First-principles data

formula  symmetry  case  method  remark  result
Mg4Zn3O7  No. 8  uniaxial [001] strain of -3%  SevenNet-l3i5 (machine-learned potential)  -  energy relative to the unstrained cell 6.683 meV/atom; uniaxial stress, positive in tension -7.088 GPa
TiSi  No. 65  (001) plane strained biaxially by +3%, remaining dimensions unchanged  PET-OMAD-S (machine-learned potential)  -  energy relative to the unstrained cell 22.18 meV/atom; mean in-plane stress, positive in tension 7.795 GPa
orthorhombic MgSiN2  No. 33  +2.4% (010) biaxial strain  PBEsol  -  energy relative to the unstrained cell 10.83 meV/atom; mean in-plane stress, positive in tension 6.822 GPa
Sr2CaO3  P-3m1  +1.2% biaxial strain in the (0001) plane  rigid-ion Morse (force field)  -  energy relative to the unstrained cell 1.880 meV/atom; mean in-plane stress, positive in tension 1.549 GPa
HfTiS2Se2  -  2D sheet, uniaxial Δa/a0 = +2.4% at fixed transverse dimensions, with a the shortest lattice vector  r2SCAN  -  energy relative to the unstrained cell 4.890 meV/atom; uniaxial stress, positive in tension 1.809 N/m
wurtzite BAs  No. 186  +2.4% (0001) biaxial strain  PBE  -  energy relative to the unstrained cell 16.99 meV/atom; mean in-plane stress, positive in tension 7.691 GPa
In3GaP3Sb  No. 6  uniaxial [010] strain of -0.5%  PBEsol  -  energy relative to the unstrained cell 0.193 meV/atom; uniaxial stress, positive in tension -0.425 GPa
Ge5Si2C  P3m1  -1% biaxial strain in the (0001) plane  PET-OMat-S (machine-learned potential)  -  energy relative to the unstrained cell 2.093 meV/atom; mean in-plane stress, positive in tension -1.706 GPa
4H-ZnSe  No. 186  +2.4% (0001) biaxial strain  Stillinger-Weber (force field)  -  energy relative to the unstrained cell 9.706 meV/atom; mean in-plane stress, positive in tension 2.914 GPa
KNbO3  No. 38  (100) plane strained biaxially by -2.25%, remaining dimensions unchanged  r2SCAN  doubtful: it includes the strain energy of another functional's geometry  energy relative to the unstrained cell 22.58 meV/atom
tetragonal ZrO2  -  uniaxial [001] strain of +1.2%  PBEsol  -  energy relative to the unstrained cell 1.239 meV/atom; uniaxial stress, positive in tension 3.377 GPa
InGaP2  No. 31  (001) plane strained biaxially by -2.25%, remaining dimensions unchanged  MACE-MPA-0 (machine-learned potential)  -  energy relative to the unstrained cell 12.57 meV/atom; mean in-plane stress, positive in tension -3.932 GPa